Al diffusion along the Σ13 (431)[-111] symmetric tilt grain boundary in fcc Cu | RPBE (remark: the same calculation in r2SCAN missed its lab check) | substitutional Al energy relative to the most stable Al site there 0.00 eV | relative stability of the Al_Cu–V_Cu pair (energy above the most stable Al state there) 0.13 eV | ΔE<sub>int</sub> for Al (interstitial or interstitialcy, relative to the most stable Al state there) 0.16 eV
Al diffusion along the coincidence interface of Cu(111) with bcc Ta(110), heterointerface cell of 14:10 surface cells at 10.2°, Ta lattice strained to fit by 3.1% and -2.7% | r2SCAN (remark: this method missed its lab check; an idealized interface) | substitutional Al energy relative to the most stable Al site there 0.00 eV | relative stability of the Al_Cu–V_Cu pair (energy above the most stable Al state there) 0.46 eV
Al diffusion along the Σ3 (110) twist grain boundary in bcc Mo | RPBE (remark: the same calculation in r2SCAN missed its lab check) | substitutional Al energy relative to the most stable Al site there 0.00 eV | relative stability of the Al_Mo–V_Mo pair (energy above the most stable Al state there) 2.19 eV
Al diffusion along the coincident-site Ru(0001)/TiN(111) heterointerface (Ti-terminated TiN), commensurate 16:13 interface supercell, rotated 13.9°, TiN strained 0.3%/0.3% | PBEsol (remark: the same calculation in r2SCAN missed its lab check; an idealized interface) | substitutional Al energy relative to the most stable Al site there 0.00 eV | relative stability of the Al_Ru–V_Ru pair (energy above the most stable Al state there) 1.68 eV
Al diffusing along the Ir(111)/TiN(111) CSL interface (Ti termination), commensurate 16:13 interface supercell, rotated 13.9°, TiN strained 0.8%/0.8% | PBEsol (remark: the same calculation in r2SCAN missed its lab check; an idealized interface) | substitutional Al energy relative to the most stable Al site there 0.00 eV